DFT results

Q: What does PBE give for Hf2ZrGeO8 (Pmm2, No. 25) (remark: doubtful: it includes the strain energy of another functional's geometry)?
A: The heat of formation is -2.92 eV/atom.

Task: estimate the r2SCAN result for L11 PtCo (R-3m, No. 166) (remark: not the ground state; doubtful: it includes the strain energy of another functional's geometry).
Answer: heat of formation -0.02 eV/atom
In the lab, PtCo (P4/mmm) shows a formation enthalpy of -26.8 kJ/mol, or -0.139 eV/atom (ordered).

Task: estimate the PBEsol result for CsCu2Br3 (Cmcm, No. 63).
Answer: heat of formation -0.91 eV/atom

Task: estimate the optB86b-vdW result for VFeNiGe (F-43m, No. 216) (remark: doubtful: it includes the strain energy of another functional's geometry).
Answer: heat of formation -0.21 eV/atom

Task: estimate the PBE result for InWAs3 (R-3c, No. 167) (remark: doubtful: it includes the strain energy of another functional's geometry).
Answer: heat of formation 0.23 eV/atom

Q: What does LDA give for Ti3SiO8 (C2) (remark: doubtful: it includes the strain energy of another functional's geometry)?
A: The heat of formation is -3.11 eV/atom.

Task: estimate the PBE result for ordered LiNb0.5Ta0.5O3 (R3, No. 146).
Answer: heat of formation -2.65 eV/atom

Task: estimate the PBE+D3(BJ) result for Al2NP (P3m1, No. 156).
Answer: heat of formation -0.51 eV/atom

Q: What does r2SCAN give for ordered PbS0.5Se0.5 (P-1, No. 2)?
A: The heat of formation is -0.68 eV/atom.

Task: estimate the PBEsol result for TaSiCSn (Pmn21, No. 31).
Answer: heat of formation 0.25 eV/atom

Q: What does PBEsol give for Pb4SnTe5 (I4/mmm, No. 139)?
A: The heat of formation is -0.36 eV/atom.

Q: What does MACE-MPA-0+D3(BJ) (machine-learned potential) give for Hf2ZrSnSe8 (I-42m, No. 121)?
A: The heat of formation is -0.95 eV/atom.

Q: What does PBEsol give for In2GaP3 (P3m1, No. 156)?
A: The heat of formation is -0.24 eV/atom.

Task: estimate the PBEsol result for PbWSe4 (I41/a, No. 88).
Answer: heat of formation -0.17 eV/atom

Task: estimate the PBEsol result for Fe6Co5Pt (Pmmm).
Answer: heat of formation -0.02 eV/atom

Q: What does PBE give for NbNiSi2 (I-4m2, No. 119)?
A: The heat of formation is -0.40 eV/atom.